Computed values

Calculations on tricarbonyl(1,3-cyclohexadiene)ruthenium adsorbed on a full inhibitor layer of butylphosphonic acid (bound by BuPO3H2 → PC4H10O3* + ½ H2; 5.7 per nm²) on clean Ru(0001) (surface cell area 1.57 nm², p = 10 Pa) with transition-state theory on r2SCAN+rVV10 (remark: not checked against measurements; the reference layer relaxed to a lower form; with estimated vibrations) yield a log10 θ_eq of the intact molecule at 250 °C, neglecting reactions of -9.3. Calculations on an O atom (bonded to 2 In and 2 Zn; 2.84 Å from the defect) at an O vacancy (charge +2; the missing O was bonded to 2 Ga and 1 Zn; nearest metals Ga at 2.1 Å, Ga at 2.7 Å, Zn at 2.7 Å, Ga at 3.4 Å and Zn at 3.9 Å) in amorphous InGaZnO4 cooled from the melt at 270 K/ps with r²SCAN (remark: such values missed their lab check; a learned potential made the glass) yield a C_Q(¹⁷O) of 2.45 MHz and an electric field gradient asymmetry parameter of 0.58. With PBEsol on rescaled RPBE geometries, we obtain for oxygen at an interstitial site (O_i) in Co [Fm-3m, no. 225] (FM order, P_O2 = 1 bar, formation of compound phases not considered) (remark: the same calculation in RPBE missed its lab check on heats of solution) a base-10 logarithm of the solid solubility of oxygen at 800 °C in atoms per matrix atom of -2.6. With ωB97X-D3(BJ), we obtain for the gas-phase reaction Hf(N(CH3)2)4 + cyclo[CH2SiH2CH2SiH2] → Hf(CH2SiH2CH2SiH2N(CH3)2)(N(CH3)2)3 (second reactant: a molecular model of a carbosilane ring of two Si; surface modeled: a low-k organosilicate) (remark: the new group bends back onto the metal, which a surface may not allow) a molar reaction entropy Δ_rS at T = 298 K and p = 1 bar of -213.6 J/(mol K) and a ΣZPE(products) − ΣZPE(reactants) of 12.6 kJ mol⁻¹.